Calculated properties

* gaseous HfCl(NH3), name: amminechlorohafnium: ωB97M-V without VV10//ωB97X-D3(BJ) (remark: not checked against measurements) mean static electronic polarisability 18.1 Å³
* H-terminated Si(001)-(2×1) with rebonded SB steps, reaction Si3H8(g) + H* → Si2H5* + SiH4(g) (exchange with a surface group; the molecule's Si atom gives one of its own H atoms to the leaving group, and takes the surface's) at a surface Si atom that is rebonded to a step, 4.73 nm² simulation cell: rev-vdW-DF2//r²SCAN+rVV10 (remark: not checked against measurements) surface reaction barrier from the adsorbed reactant, E_act 1.67 eV, ΔETS with reactants at infinite separation as reference 1.21 eV, barrier for the back reaction of the adsorbed products 1.89 eV, overall reaction barrier, maximum energy rise from any state to a subsequent state, including product desorption 1.67 eV
* SiH3(NMe2) adsorbed on bare Ge(100), with buckled dimers (p(2×2)), coverage 0.78 per nm², intact: r²SCAN+rVV10 (remark: this method missed its lab check) E_slab+ads − E_slab − E_ads,free -1.44 eV
* InH(NH2)(g) dissociating to InH(g) and NH2(g): B2GP-PLYP-D3(BJ)//ωB97X-D3(BJ) (remark: not checked against measurements) bond cleavage energy at 0 K 1.61 eV
* hydrogenated amorphous SiCN with 39 atomic percent hydrogen (simulated as Si36N22C28H54), reaction Si-N + HCl → Si-Cl + H-N of one molecule with one Si-N bond, lowest among the bonds of this kind examined: r²SCAN on r²SCAN+rVV10 geometries (remark: the same calculation in r2SCAN+rVV10 missed its lab check on reaction energies; the glass is a bond-switching model) energy of the product minus that of the free molecule plus the empty glass -1.47 eV
* clean monoclinic ZrO2(-111) surface, C atom (bonded to O and 2 C, and to O of the surface) of intact adsorbed acetylacetone (enol), areal coverage of 0.75 per square nanometer: HSE06 ΔSCF on r²SCAN+rVV10 geometries (remark: not checked against measurements; at best metastable, as a reacted form is lower) C 1s core-level shift relative to C bonded to O and 2 C in gas-phase Hacac (heavy-atom neighbors at 1.31, 1.38 and 1.49 Å) 0.09 eV
* Mo(CH3)Cl on Mo(321): optB88-vdW//rev-vdW-DF2 (remark: the same calculation in rev-vdW-DF2 missed its lab check) formation energy relative to Mo(s), CH4(g), HCl(g) and H2(g) -1.83 eV
* gaseous BPhCl2: PBE0-D3(BJ) B-C internuclear separation (center-ligand) 1.540 Å, B-Cl internuclear separation (center-ligand) 1.753 Å, IAO partial charge of the central B atom 0.20 e, QTAIM atomic charge q(B) at the central atom 2.04 e
* gas-phase dissociation In(allyl)Me2⁻ (rearranged) → In(allyl)Me⁻ + CH3: ωB97M-V//ωB97X-D3(BJ) (remark: not checked against measurements; a structure keeps a stray imaginary mode) 0 K dissociation energy 1.55 eV
* the gas-phase dissociative electron attachment e⁻ + PH2(NHMe) → PH(NHMe) + H⁻: B2GP-PLYP-D3(BJ)//ωB97X-D3(BJ) (remark: not checked against measurements) minimum energy thermochemically required for the reaction at 0 K 2.59 eV
* first intermediate in the aqueous cleavage of the Si-Ge bond of SiH2F-GeH3 (a cluster model of SiGe) by F⁻, 3 further explicit waters, etchant at 1 mol/L, associative path; at this point: adduct: B3LYP-D4/C-PCM Si–Ge_LG distance (LG: leaving group) 2.403 Å
* amorphous HfO2 with 6.7 OH per nm², reaction MoO2Cl2 → MoO2Cl* + Cl*, 1.19 nm² cell: r²SCAN+rVV10 (remark: this method missed its lab check on barriers; a higher saddle may lie on the way; one patch of a glass that a learned potential made; other bonds change too; the saddle may be that of another motion) ETS − EIS, with the adsorbed state as initial state (IS) 0.19 eV, ΔE‡ relative to the separated reactants -1.74 eV
* atomic Al adsorbed on Al-terminated θ-CuAl2(001) precovered with 2.7 dmap per nm², 1.83 nm² cell, dmap: 1-dimethylamino-2-propoxide: rev-vdW-DF2 (remark: this method missed its lab check on clean surfaces; the surface itself rearranges; the search may have missed a lower arrangement of the layer; the clean surface's cell may differ in width) shift in adsorption energy vs. the clean surface (positive if weaker) 0.24 eV
* Al in place of one Ni atom 1.4 Å below the Al-terminated NiAl(100) surface: BEEF-vdW on rescaled rev-vdW-DF2 geometries (remark: the same calculation in rev-vdW-DF2 missed its lab check on pure metals; the clean slab may be magnetic) Al-for-Ni substitutional energy E_subst (reference states: pure solid Al, pure ferromagnetic solid Ni) 1.58 eV
* gas-phase reaction RhF6 → RhF5 + F: optB88-vdW//PBE0-D3(BJ) (remark: not checked against measurements) ΔHr(T = 298 K) 289.0 kJ/mol
* gas-phase dissociation iBu → CH3CH(CH)CH3 + H, parent molecule: isobutyl radical: ωB97M-V//ωB97X-D3(BJ) (remark: not checked against measurements) bond cleavage energy at 0 K 4.61 eV
* the reaction Al(CH3)2Cl* + TiCl4* → Al(CH3)2Cl2* + TiCl3* on Al-terminated Al3Ti(110): RPBE//rev-vdW-DF2 (remark: an adsorbate has partly split; close to its periodic image, so may depend on the cell's size) activation energy relative to the separately adsorbed reactants 1.28 eV
* MoO(OH)5²⁻ ion in water solution, distorted Oh, 2S+1 = 2: ωB97M-V/SMD//B3LYP-D4 with no outer waters net atomic charge of molybdenum from intrinsic atomic orbitals 1.79 e, mean q_IAO per OH ligand -0.62 e, IAO charge on the oxo ligand -0.71 e, most positive H atomic charge (IAO) 0.376 e, unpaired spin population on the Mo atom 0.97
* ScAl7N8 in Cm, interstitial Ru, an ordered alloy: r²SCAN with HSE06 band edges (remark: a lower state may be missing; less sure for a partly filled d or f shell; an unsure finite-size correction; the host's gap may be too narrow) ε(2+/3+) − Ev 1.21 eV, Ec − ε(2+/3+) 4.14 eV, ε(+/2+) − Ev 3.14 eV, Ec − ε(+/2+) 2.20 eV
* gas-phase dissociative ionization e⁻ + Ru(NMe2)2 → Ru(NMe2) + NMe2⁺ + 2 e⁻: ωB97M-V//ωB97X-D3(BJ) (remark: not checked against measurements; a ground state's spin is unsure; the ion is taken intact, though it has a lower isomer) minimum energy thermochemically required for the reaction at 0 K 11.60 eV
* hydroxylated α-cristobalite SiO2(101) with 4.9 single silanols per nm², reaction O-H* + NiCp2 → O-Ni(C5H5)* + CpH (first ligand exchange), 1.63 nm² simulation cell: rev-vdW-DF2//r²SCAN+rVV10 (remark: not checked against measurements) adsorption energy prior to reaction, negative for binding -0.57 eV, reaction energy with both reactants and products at infinite separation 0.58 eV, reaction energy at the most stable site found, from separated reactants to separated products 0.38 eV
* amorphous indium-gallium oxide (1:2 In:Ga), 14 O atoms (those within 4 Å of the defect) at an O vacancy holding one H (charge -1; as H on metal; the missing O was bonded to 4 In; nearest metals In at 2.0 Å, In at 2.1 Å, In at 2.2 Å, In at 2.8 Å and Ga at 3.3 Å): r2SCAN (remark: not checked against measurements; a learned potential made the glass; metals trap two of the electrons, and in HSE06 such forms are almost never as stable as charge +1; without the cell's charged background, about 0.2 eV higher per unit of positive charge) mean O 1s ΔBE (initial state, same atoms, defective minus defect-free) -0.22 eV
* orthorhombic Y2Pt in Pnma, #62, at the r2SCAN equilibrium geometry, lattice constants ordered b < a < c: HSE06 + Boltzmann transport with a constant relaxation time (remark: the same calculation in r2SCAN missed its lab check on Hall coefficients for a constant mean free path; so anisotropic that a polycrystal's value can lie far from the mean) ordinary Hall coefficient for B ∥ a and ωcτ ≪ 1 at 295 K (RH < 0 for electrons) -2.30 ×10⁻¹⁰ m³/C, low-field ordinary Hall constant at 295 K for a field applied along the b direction (positive if hole-like) -9.02 ×10⁻¹⁰ m³/C, weak-field ordinary Hall constant at 295 K for a c-axis field (positive if hole-like) 1.84 ×10⁻¹⁰ m³/C, direction-averaged ordinary low-field Hall coefficient RH at 295 K (negative for electrons) -3.16 ×10⁻¹⁰ m³/C
* monolayer MoS2, with one top S in 16 missing, etch step CCl4(g) → CCl3 (near the surface, with no covalent bond to it) + Cl (on 3 Mo) (CCl4 breaking its C-Cl bond), in-plane supercell area: 1.40 nm2: transition-state theory on RPBE//r²SCAN+rVV10 (remark: not checked against measurements; the path was followed in a higher electronic state) common logarithm of the reaction frequency per free site in s⁻¹ at 25 °C, gas supplied at 1 Torr -15.8, common logarithm of the reaction frequency per free site in s⁻¹ at 250 °C, gas supplied at 1 Torr -8.2, common logarithm of the reaction frequency per free site in s⁻¹ at 600 °C, gas supplied at 1 Torr -4.0
* antipolar orthorhombic (Pbca) HfO2 with Sr on 6.25% of the cation sites and compensating vacancies on 3.12% of the O sites, with the dopants filling adjacent cation planes in turn, normal to the polar phase's b axis, stress-free, Hf30Sr2O62 cell: r2SCAN (remark: not checked against measurements) minimum pseudocubic lattice parameter 5.020 Å, intermediate pseudocubic lattice constant 5.119 Å, pseudocubic long-axis length 5.267 Å
* a-In–Ga–Zn–O with cation ratio In:Ga:Zn = 1:3:2, Ga atom (bonded to 5 O at 1.87 to 2.22 Å), non-defective cell, melt-quench realization 2: LAK on r²SCAN geometries (remark: such values missed their lab check; a learned potential made the glass) C_Q(⁷¹Ga) 39.1 MHz
* a-In–Ga–Zn–O with cation ratio In:Ga:Zn = 2:1:1, Zn atom (bonded to 5 O; 2.82 Å from the defect) at interstitial H (charge +1; as a hydroxyl; nearest metals Zn at 2.4 Å, Ga at 2.5 Å, In at 2.7 Å, Zn at 2.8 Å and Ga at 3.1 Å): HSE06 on r²SCAN geometries (remark: such values missed their lab check; a learned potential made the glass; the sign means little, as η is near 1) ⁶⁷Zn quadrupole coupling constant (C_Q) 17.7 MHz
* one Ta atom on free-standing monolayer 1T-TiS2 with one S vacancy in the upper face: rev-vdW-DF2 on r²SCAN+rVV10 geometries (remark: not checked against measurements; the atom pulls one of the sheet's from its place; a trap on the path costs more to leave; from below, a trap on the path costs more to leave; assumes that the spin changes freely) penetration barrier from above, relative to the landing site 1.35 eV, penetration barrier from below, relative to the landing site 1.03 eV
* reaction Ru(C2H5)Cp(CO)2* → Ru(CH3CH)Cp(CO)2* + H* on Ru(0001) precovered with 3.1 C2H5 per nm², periodic surface cell of 1.59 square nanometres: rev-vdW-DF2 (remark: this method missed its lab check on clean surfaces' barriers; the barrier may be too high, as the path starts above the reactants' lowest state) activation barrier relative to the adsorbed reactant 0.75 eV, Ea,app (from the gas-phase reactant) -1.98 eV, TS energy shift, covered minus clean surface, gas-referenced 0.54 eV
* gaseous Ni(acac)2⁻, doublet, anion of: bis(acetylacetonato)nickel: ωB97X-D3(BJ) Hirshfeld charge q(Ni) 0.06 e, Hirshfeld charge on each acetylacetonato ligand -0.53 e, Ni Hirshfeld spin population 0.93, Hirshfeld spin population on each acetylacetonato ligand 0.04
* adsorbed CH on Rh(111) with preadsorbed N at 4.0 atoms/nm², periodic surface cell of 1.01 square nanometres: rev-vdW-DF2 adsorbate net charge from Bader charge analysis -0.24 e, adsorption-induced work function change -0.18 eV, ω_max of the adsorbate (harmonic) 2992 cm^-1
* monoclinic (P21/c) HfO2 with N on 3.12% of the anion sites and F on 3.12% of the anion sites, unstrained Hf32O60N2F2 supercell: r²SCAN+rVV10 (remark: not checked against measurements) BH 207 GPa, shear modulus (Voigt–Reuss–Hill average) 104 GPa